r2SCAN meta-GGA predicts that ZrMnFe (Imma) has an average volume per atom of 15.3 Å3/atom.
r2SCAN meta-GGA gives Y4PdZn2Al (R-3m) (remark: metallic, and in good metals electrons carry most of the heat) an electron thermal conductivity ke at 300 K (WF law) of 17 W/m·K, a B/G of 2.01, a longitudinal acoustic velocity of 4.58 km s⁻¹, a shear wave velocity of 2.50 km s⁻¹, an average speed of sound of 2.79 km s⁻¹, a θ_Debye of 294 K and a minimum phonon thermal conductivity of 0.67 W/m·K.
r2SCAN meta-GGA predicts that YRhGe2 (R-3m) has an unscreened free-electron (Drude) plasma energy of 4.60 eV, a lowest principal unscreened plasma frequency of 4.06 eV, a ħω of the lowest plasmon of 17.66 eV, a −ε1/ε2 at 633 nm of 0.14, a solar absorptance of an opaque sample of 47 % and a light transmittance τv of a 10 nm layer of 39 %.
r2SCAN meta-GGA gives YCoNi2 (R-3m) a saturation magnetic polarisation Js of 0.41 T and a degree of spin polarisation at the Fermi energy of -50 %.